First-principles data

tetragonal Ni5CuAl4 in P4/mmm was studied in MACE-MPA-0 (machine-learned potential), where its compression modulus equals 166 GPa. Within HSE06, the (010) surface of TiNbMoCo in Imm2 (8.5 Å film) is found to have a work function Φ of 4.2 eV. Within r2SCAN+SOC, In incorporated on the Ir sublattice (In_Ir) in cubic Mo3Ir in Pm-3n (1 out of 8) is found to have a D(E) averaged from about 0.4 eV below to about 0.4 eV above EF of 0.974 states/eV per atom. Si incorporated on the C sublattice (Si_C) (6-fold site) in rhombohedral Al8C3N4 in R-3m (1 out of 9) was studied in r2SCAN, where its ΔE_sub equals 3.4 eV. Within HSE06, Ba incorporated on the Sr sublattice (Ba_Sr) in cubic Sr2RuAlO6 in Fm-3m (1 out of 8) (remark: not the ground state; doubtful: it includes the strain energy of another functional's geometry) is found to have a ΔE_sub of 0.4 eV. Within r2SCAN+rVV10, Ba incorporated on the Y sublattice (Ba_Y) in orthorhombic perovskite YGaO3 (1 out of 8) is found to have a ΔE_sub of 5.5 eV. Within PBEsol, Ti incorporated on the Co sublattice (Ti_Co) in L12-ordered CoPt3 (Ti doping level: 25%) is found to have a D(E) averaged from about 0.4 eV below to about 0.4 eV above EF of 1.258 states/eV per atom, an electron spin polarization in an energy window around EF of -40.78 %, a total magnetic moment per cell of 8.932 Bohr magnetons and a maximum spin magnetic moment on a single atom of 2.041 Bohr magnetons. Within HSE06, a Mn atom occupying an Y lattice site in monoclinic Y2C3N6 in C2/m (1 of 6 replaced) is found to have a theoretical largest Eg near the Fermi energy of 2.028 eV, a theoretical HOMO-LUMO gap of 0.921 eV, a total magnetic moment per cell of 4 Bohr magnetons and a maximum spin magnetic moment on a single atom of 4.027 Bohr magnetons. Cu incorporated on the Nb sublattice (Cu_Nb) in 2H-NbSe2 (1 out of 8) was studied in rev-vdW-DF2 (remark: doubtful: the cells may differ in a second way, such as a distortion that only some of them made, so their differences needn't come from the stated change), where its D(E) averaged from about 0.4 eV below to about 0.4 eV above EF equals 0.588 states/eV per atom. As incorporated on the Se sublattice (As_Se) (site 2 of 3) in trigonal Cd3ZnSSe3 in P3m1 (1 out of 12) was studied in PBEsol (remark: doubtful: the moment doesn't fit the electron count, so bands are partly filled on this k-mesh), where its total magnetic moment per cell equals 0.556 Bohr magnetons and its maximum spin magnetic moment on a single atom equals 0.159 Bohr magnetons. layered perovskite Sr2RuO4 (001) (19.0 Å thick film) was studied in r2SCAN, where its D(E) averaged from about 0.2 eV below to about 0.2 eV above EF equals 0.502 states/eV per atom. Within TASK, tetragonal HfSe in I4_1md is found to have a theoretical direct band gap of 0.207 eV. rhombohedral MnFe (11-20) in R-3m (6.1 Å thick film) was studied in MS1 (remark: doubtful: the cells may be in different spin or electronic states, so their differences needn't come from the stated change), where its D(E) averaged from about 0.2 eV below to about 0.2 eV above EF equals 0.693 states/eV per atom, its electron spin polarization in an energy window around EF equals 41.99 % and its maximum spin magnetic moment on a single atom equals 3.578 Bohr magnetons. Within LDA, neutral Au on the Ag site (Au_Ag) in tetragonal MnAu9Ag2 in P4/mmm (24-atom cell, chemical potentials of the pure elements) (remark: not the ground state; doubtful: it includes the strain energy of another functional's geometry) is found to have an E_form of 0.1 eV. A (001) film of Rh4Pd (about 14 Å thick ({110} on the underlying cubic axes), with Co for the outermost Rh) was studied in PBEsol, where its work function Φ equals 4.6 eV. I incorporated on the Te sublattice (I_Te) in hexagonal Nb3AsTe3 in P6_3/m (1 out of 18) was studied in r2SCAN, where its unit-cell parameter a equals 10.48 Å, its lattice parameter c equals 3.597 Å, its ⟨d⟩ from the doped site to its 4 NNs equals 2.880 Å and its ΔV_atom/V_atom equals 0.079 %.